Task: estimate the DFT (PBEsol) result for hexagonal CdSe.
Answer: lattice constant a 4.308 Å and lattice constant c 7.030 Å
Measurements on it find a = 4.3, c = 7.01 Å (wurtzite, 300 K).

Task: estimate the r2SCAN meta-GGA result for SnSi$_{11}$ (Pmm2).
Answer: lattice constant a 3.906 Å, lattice constant b 11.75 Å, lattice constant c 5.528 Å, density 2.800 g/cm³, mean distance to the nearest neighbour 2.371 Å and mean distance from Sn to its 4 nearest neighbours 2.547 Å